First-principles data

With r²SCAN, we obtain for Ba2InPO6 (space group P4/mmm) (remark: doubtful) a reciprocal of the direction-averaged inverse hole effective mass of 0.608 mₑ.
With GGA-PBEsol, we obtain for ordered Mg0.8Zn0.2O (space group I4/m) ((001) plane strained biaxially by +2%, remaining dimensions unchanged) (remark: doubtful) a reciprocal of the direction-averaged inverse hole effective mass of 2.401 mₑ.
Calculations on GaAlSeS (space group P3m1) with GGA-PBEsol yield a reciprocal of the direction-averaged inverse hole effective mass of 0.394 mₑ.
Calculations on sulvanite-type Cu3TaSe4 (space group P-43m) (+2.4% strain along the [111] axis, no transverse cell relaxation) with optB88-vdW yield a reciprocal of the direction-averaged inverse hole effective mass of 0.677 mₑ, a strain energy of 2.352 meV per atom and a uniaxial stress σ (positive in tension) of 1.372 GPa.
With GGA-PBE, we obtain for ScTaO4 (space group P21) (ε_[100] = -0.5%, uniaxial) (remark: doubtful) a reciprocal of the direction-averaged inverse hole effective mass of 3.247 mₑ.
With GGA-PBEsol, we obtain for ZrSiO4 (space group P2) (remark: doubtful) a reciprocal of the direction-averaged inverse hole effective mass of 2.235 mₑ.
Calculations on ordered Ge0.5Si2.5N4 (space group Pm) ((001) plane strained biaxially by +3%, remaining dimensions unchanged) with revPBE yield a reciprocal of the direction-averaged inverse hole effective mass of 1.064 mₑ.
With GGA-PBEsol, we obtain for InAl3O6 (space group R3) a reciprocal of the direction-averaged inverse hole effective mass of 2.101 mₑ.
Calculations on Ta2O5 (space group Cmmm) (under biaxial strain of -1.5% in the (001) plane) with SCAN yield a reciprocal of the direction-averaged inverse hole effective mass of 2.181 mₑ.
Calculations on Cs2TeSe2 (space group Cmc21) (ε_[010] = +0.8%, uniaxial) with GGA-PBE yield a reciprocal of the direction-averaged inverse hole effective mass of 1.578 mₑ, a strain energy of 0.105 meV per atom and a uniaxial stress σ (positive in tension) of 0.151 GPa.
Calculations on ordered Ge0.0625Si0.9375 (space group Amm2) (under biaxial strain of +1.5% in the (010) plane) with GGA-PBEsol yield a reciprocal of the direction-averaged inverse hole effective mass of 0.211 mₑ, a strain energy of 5.744 meV per atom and a mean biaxial stress (tension positive) of 2.974 GPa.
Calculations on SnGe3O8 (space group Cmmm) (-4.5% uniaxial strain along [001]) with GGA-PBE yield a reciprocal of the direction-averaged inverse hole effective mass of 1.450 mₑ, a strain energy of 26.30 meV per atom and a uniaxial stress σ (positive in tension) of -18.30 GPa.
With GGA-PBE, we obtain for Li2TaNbO6 (space group R3) a reciprocal of the direction-averaged inverse hole effective mass of 1.899 mₑ.
Calculations on InGa3TeSe3 (space group P3m1) ((0001) plane strained biaxially by -2.4%, remaining dimensions unchanged) with PBE+D3(BJ) yield a reciprocal of the direction-averaged inverse hole effective mass of 0.230 mₑ.
Calculations on InGaO3 (space group Cm) (ε_[010] = -2.4%, uniaxial) with GGA-PBE yield a reciprocal of the direction-averaged inverse hole effective mass of 3.884 mₑ, a strain energy of 4.213 meV per atom and a uniaxial stress σ (positive in tension) of -4.515 GPa.
Calculations on Rb2LiVS4 (space group Fddd) with GGA-PBE yield a reciprocal of the direction-averaged inverse hole effective mass of 2.086 mₑ.